IrCl⁺ + F + 2e⁻ channel in electron ionization of gaseous IrFCl by r2SCAN-D4//ωB97X-D3(BJ) (remark: not checked against measurements) => thermodynamic threshold energy at 0 K 13.93 eV
gaseous GeCl(OH)3, name: chlorotrihydroxygermane by binary-encounter-Bethe (BEB) theory on Hartree-Fock orbitals with an ωB97M-V threshold (remark: not checked against measurements) => total cross section for ionization by electron impact at 12 eV 0.0132 Å², total cross section for ionization by electron impact at 15 eV 0.681 Å², total cross section for ionization by electron impact at 20 eV 2.72 Å², total cross section for ionization by electron impact at 30 eV 6.15 Å², total cross section for ionization by electron impact at 50 eV 9.36 Å², total cross section for ionization by electron impact at 70 eV 10.4 Å²
*CH4 → *CH3 + *H on the Co/Si-terminated CoSi2(110) facet by harmonic transition-state theory on RPBE//rev-vdW-DF2 => lg(k_fwd/s⁻¹) at 200 °C -1.2, lg(k_fwd/s⁻¹) at 300 °C 0.8, lg(k_fwd/s⁻¹) at 400 °C 2.2, log₁₀(k_−1/s⁻¹), reverse step, per site with θ = 1 for each reacting adsorbate, T = 300 °C 6.2, log10 of the reaction probability per gas-surface collision at 300 °C -12.4
amorphous InGaZnO_x (In/Ga/Zn molar ratio 10/1/1), O atom (neighbours In at 2.08 Å (which has 5 O), In at 2.17 Å (5 O), In at 2.31 Å (6 O), In at 2.42 Å (6 O); 2.47 Å from the defect) at an O vacancy (charge +2; the missing O was bonded to 4 In; nearest metals In at 2.3 Å, In at 2.4 Å, In at 2.4 Å, In at 2.8 Å and In at 3.4 Å) by LAK ΔSCF on r2SCAN geometries (remark: not checked against measurements; a learned potential made the glass; without the cell's charged background, about 0.2 eV higher per unit of positive charge) => ΔBE(O 1s) relative to the O mean in the defect-free film -0.05 eV
free-standing wz-GaN(0001) (bulk space group P6_3mc, thickness of 2 cation layers), 2×2 surface unit cell (35 Å²) with 3 each of OH⁻ and H⁺ adsorbed on the positive and negative sides, respectively by HSE06 on r2SCAN+rVV10 geometries (remark: not checked against measurements; sensitive to the arrangement of H; the k-mesh can miss a band edge) => ionization potential (IP) on the positive-polarization side 7.35 eV, ionisation potential at the negatively polarised face 4.92 eV, χ (P⁺ surface) 4.05 eV, depth of the conduction band minimum below the vacuum level of the negative polar face 1.63 eV, calculated energy band gap (counting any surface states) 3.29 eV
gas-phase reaction S(NMe2)2 → S(NMe2) + NMe2 by a collision-limit estimate on ωB97M-V//PBE0-D3(BJ) (remark: not checked against measurements) => upper bound on log10(k∞/s⁻¹) at 200 °C -2.2, upper bound on log10(k∞/s⁻¹) at 300 °C 1.7, upper bound on log10(k∞/s⁻¹) at 400 °C 4.4
gaseous InCl2 by PBE0-D3(BJ) => In-Cl internuclear separation (center-ligand) 2.352 Å, IAO partial charge of the central In atom 0.72 e, QTAIM atomic charge q(In) at the central atom 1.12 e
amorphous Ga-Zn-O with Ga:Zn = 5:1, O atom (bonded to 4 Ga at 1.91 to 2.16 Å), defect-free quenched configuration #1 by LAK on r2SCAN geometries (remark: such values missed their lab check; a learned potential made the glass) => ¹⁷O NMR quadrupolar coupling parameter C_Q -2.63 MHz
rhombohedral Li3Al2 (space group #166), r2SCAN-optimized geometry by PBEsol + Boltzmann transport with a constant relaxation time (remark: the same calculation in r2SCAN missed its lab check on Hall coefficients for a constant mean free path) => ordinary Hall coefficient R_0 at 295 K in a weak field parallel to a (negative for electron-like carriers) 1.73 ×10⁻¹⁰ m³/C, ordinary part of the weak-field Hall coefficient at 295 K for H//c (R_H < 0 if electron-like) 4.76 ×10⁻¹⁰ m³/C, ordinary R_H at 295 K (low-field limit, directional average, negative if electron-like) 2.74 ×10⁻¹⁰ m³/C
CuAu-I GaAlAs2, Hf atom occupying an Al lattice site, alloy with ordered site occupancies by hybrid DFT (HSE06) (remark: spin-orbit coupling matters here, and is left out; less sure for a partly filled d or f shell; this method missed its lab check) => trap level E_t − E_v (1+/0) 1.45 eV, trap depth E_c − E_t (1+/0) 0.40 eV
amorphous SiO2 surface bearing 1.4 free OH groups per square nanometer, etch step (*O)3Si(OH) + H2O(g) → (*O)2Si(OH)2 + *OH (H2O breaking the Si-O back bond), scission of the 1.66 Å bond at the Si with starting Si-O bonds of 1.62, 1.64, 1.64 and 1.66 Å, in-plane cell area 1.45 nm² by r2SCAN+rVV10 (remark: one patch of a glass that a learned potential made; one site of one small amorphous model; other bonds change too; the surface is metastable, as it has a lower form; charges from the smooth valence density) => sum of the Bader charges of the atoms from the gas phase (products adsorbed) -0.08 e
Te-doped t-ZrO2 (P42/nmc, 12.5% Te on cation sites), stress-free, Zr28Te4O64 SQS supercell, one configuration by r2SCAN+rVV10 => volume/cation 34.65 Å3
clean Ru(0001) surface, C atom (bonded to 3 H and Si; one of 3 alike) of intact adsorbed SiMe3(OEt), surface concentration Γ = 0.99 nm⁻² by r2SCAN ΔSCF on r2SCAN+rVV10 geometries (remark: not checked against measurements; at best metastable, as a reacted form is lower) => initial-state part of the C 1s shift (relative to C bonded to 3 H and Si in gaseous SiMe3(OEt), after adding the adsorbate-free surface's work function) 1.69 eV
oxygen vacancy near the a-Al2O3/a-SiO2 interface, 0.6 Å into the amorphous Al2O3 from interface 1, total charge 0, reaction: the O vacancy + H2 → 2 H on its cations by DFT (r2SCAN) (remark: one path at one site in one model; not checked against measurements) => energy of the initial state with respect to the neutral site plus free H2 0.70 eV, energy at the top of the minimum-energy path relative to the unreacted neutral site and isolated H2 1.36 eV, FS energy referenced to the separated reactants, neutral site and gas-phase H2 -0.46 eV
amorphous In-Zn-O with In:Zn = 1:5, O atom (neighbours Zn at 1.96 Å (which has 4 O), Zn at 1.98 Å (4 O), Zn at 2.13 Å (4 O), In at 2.17 Å (5 O); 2.84 Å from the defect) at an O vacancy (charge 0; the missing O was bonded to 4 Zn; nearest metals Zn at 1.7 Å, Zn at 1.9 Å, Zn at 2.1 Å, Zn at 2.8 Å and Zn at 2.9 Å) by HSE06 ΔSCF on r2SCAN geometries (remark: not checked against measurements; a learned potential made the glass; it may ionize in a larger cell) => ΔBE(O 1s) relative to the O mean in the defect-free film 0.17 eV
reaction Co(CO)3(NO)* → Co(CO)3* + NO* on Co/Si-terminated CoSi(100) precovered with 6.8 Cl per nm², surface cell area 1.17 nm² by r2SCAN+rVV10//rev-vdW-DF2 (remark: the same calculation in rev-vdW-DF2 missed its lab check on clean surfaces' barriers; the surface itself rearranges; a bond is so stretched that an adsorbate may be little more than its pieces; the layer rearranges into a higher form than its reference, and a lower one may exist; the slab's lower magnetic state isn't used) => intrinsic activation energy of the surface step, from the adsorbed reactant 1.41 eV